First-principles data

Within LDA, the (100) surface of Ga3As2Bi [I-4m2] (8.5 Å film) (remark: doubtful: it includes the strain energy of another functional's geometry) is found to have an E_surf of 0.6 J/m^2. A two-dimensional crystal of rhombohedral InBiSe3 [No. 160] (thickness of 2 layers) was studied in PBE+D3(BJ), where its hole conductivity effective mass (directional harmonic mean) equals 0.490 m0. Within HSE06@PBE, a two-dimensional crystal of α-PtO2 [No. 164] (thickness of 2 layers) is found to have a conduction band minimum below the vacuum level of 5.0 eV. A two-dimensional crystal of rhombohedral GeBiSbTe4 [No. 160] (thickness of 2 layers) was studied in TPSS, where its theoretical band gap equals 0.6 eV. Experiment gives bulk GeBiSbTe4 (trigonal, R-3m) a band gap of 0.2 eV.